First-principles data

crystal	case	theory	mean Born dynamical charge of Ba [e]	mean Born dynamical charge of Hf [e]	mean Born dynamical charge of O [e]
polar Pca2₁ phase of HfO2 with 3.12 cat.% Ba and compensating vacancies on 1.56% of O sites	(111) film, equibiaxial strain -3%, one SQS realization, cell contents Hf31BaO63	r2SCAN+rVV10	2.89	5.19	-2.60